First-principles data

Crystal  Space group  Case  Functional  Remark  Result
Ca₃CoRhO₆  R3̄c  -  r2SCAN meta-GGA  -  theoretical least direct gap 0.12 eV
Sr₂TeF₂  I4/mmm  point defect O_F  r2SCAN with HSE06 band edges  -  transition level above valence band (0/-1) 0.07 eV; transition level below conduction band (0/-1) 3.05 eV
Ge4Se3S  P-1  (001) surface, ending in 2 Ge over SeS  r2SCAN+rVV10  -  cleavage energy 32.3 meV/Å²; tensile surface stress averaged over directions 0.0 N/m
sulvanite Cu₃NbTe₄  P4̄3m  point defect N_Te  r2SCAN+rVV10 with HSE06 band edges  -  transition level above valence band (0/-1) 0.09 eV; transition level below conduction band (0/-1) 1.43 eV
SrTeO₃·H₂O  P2₁/c  (110) surface, Te termination above H  r2SCAN+rVV10  -  outer atoms move out from slab middle (Te) -0.10 Å
Mg₂ZnSeS₂  Cmc2₁  -  r2SCAN meta-GGA  -  energy above hull 36 meV/atom; cohesive energy 3.59 eV/atom; density 3.13 g/cm³
CdZn₄Te₄S  Imm2  point defect V_Cd⁰, Cd-rich  r2SCAN+rVV10  -  unrelaxed formation energy 3.14 eV
Cs2PuAs2O6  C2/m  -  r2SCAN+rVV10  -  sizes of spin moments (with spin-orbit coupling, Pu) 3.41 μB
Ba₂LaTaO₆  P2₁/c  point defect V_O, site 4e at 0.2 0.0 0.27, in the growth that favours it most  r2SCAN with HSE06 band edges  further charges may be stable  formation energy with Fermi level at valence band top (charge +2) -6.63 eV; formation energy with Fermi level at valence band top (charge +1) -3.04 eV; formation energy with Fermi level at valence band top (charge 0) 1.39 eV
LaPdSbO₆  P312  point defect V_Pd  HSE06 hybrid DFT  further charges may be stable  transition level above valence band (+1/0) 1.33 eV; transition level below conduction band (+1/0) 2.22 eV; transition level above valence band (0/-1) 1.82 eV; transition level below conduction band (0/-1) 1.73 eV; transition level above valence band (-1/-2) 1.95 eV; transition level below conduction band (-1/-2) 1.60 eV
K₂ReOCl₅ (potassium pentachlorooxorhenate(V))  Pnma  (100) surface, half a layer of Cl termination above Cl, from the bulk band edges  HSE06 hybrid DFT  -  ionization energy 6.38 eV
wurtzite gallium(III) nitride  P6₃mc  Mg_Ga–Ca_Ga center  HSE06 hybrid DFT  -  binding energy (positive if they attract) (Fermi level at mid-gap) -0.52 eV; binding energy (positive if they attract) (Fermi level at the conduction band's bottom) -0.52 eV; binding energy (positive if they attract) (between neutral defects) 0.52 eV
Ti2Co2In  Cmmm  In and Ti on each other's sites, charge: 0  r2SCAN meta-GGA  -  energy to exchange two nearby atoms 1.67 eV
Cu₂CdSiTeSe₃  Cm  point defect Li_Cd, in the growth that favours it most  r2SCAN with HSE06 band edges  -  formation energy with Fermi level at valence band top (charge 0) 0.67 eV; formation energy with Fermi level at valence band top (charge -1) 0.72 eV
Zn2Sn2Sb3As  C2  (100) surface, ending in half a plane of Sb over ZnSn  r2SCAN+rVV10  -  surface energy 0.69 J/m2
LaCuOSe (lanthanum copper oxyselenide)  P4/nmm  (100) surface, LaCuOSe termination above LaCuOSe, from the bulk band edges  r2SCAN meta-GGA  -  ionization energy 3.70 eV